ωB97M-V/SMD//B3LYP-D4 gives the Si(GeH3)(SiH3)(OH)-GeH3 + H2O2 reaction in water (Si–Ge bond oxidation, cluster model of SiGe) (3 further explicit waters, etchant at 1 mol/L, multistep oxidation) (remark: this method missed its lab check; the change with temperature is unreliable; ωB97M-V's barriers for Ge and SiGe are far above those from measured etch rates) a Gibbs energy barrier at 80 °C (largest rise from the reactants or any minimum reached first) of 107.0 kJ/mol and a log10 of the Eyring rate per bond in s⁻¹ (80 °C, 1 mol/L of etchant) of -3.0.